Calculated properties

orthorhombic BPSe4 in P222, As_Se center (site 1 of 2), 1 in 32 by r2SCAN+D3(BJ) (remark: doubtful: two programs disagree under rVV10) -> net spin moment of the cell 1 μB
trigonal Al2Ga6N7P in P3m1, As_N center (site 3 of 7), 3.57% As by r2SCAN meta-GGA -> density of states within about 0.4 eV of the Fermi level 0.036 states/eV per atom